Calculated properties

zinc-blende SiGe (space group F4̄3m, cubic), defect pair of antimony incorporated on the silicon sublattice and tin incorporated on the germanium sublattice (Sb_{Si}–Sn_{Ge}), chemically ordered alloy; HSE (remark: shallow levels aren't counted); only stable charge 1 e